Within PBEsol, InGaAl2N4 (Pm) (1/1 superlattice) is found to have a calculated electronic band gap of 1.83 eV. A sheet of InGaSe2 (two layers, turned 180°, Se over Se) was studied in PBE+D3(BJ), where its calculated electronic band gap equals 1.25 eV. Within r2SCAN+D3(BJ), a 2D form of InS (bilayer, one layer rotated by 180°, S directly above S) is found to have a calculated electronic band gap of 1.94 eV. Within LDA, a 2D form of PbHgTe2 is found to have a calculated electronic band gap of 0.47 eV. Within TPSS, ZrHfTiPdSi4 (Pm) (1/1 superlattice) is found to have a calculated electronic band gap of 0.00 eV. InBN2 (P3m1) was studied in HSE06@PBE, where its calculated electronic band gap equals 1.88 eV. Within LDA, VWSi2C4 (P3m1) (2 + 2 superlattice) is found to have a calculated electronic band gap of 0.00 eV. Within LAK, TaNbCN (Pmma) (1/1 superlattice) is found to have a calculated electronic band gap of 0.00 eV.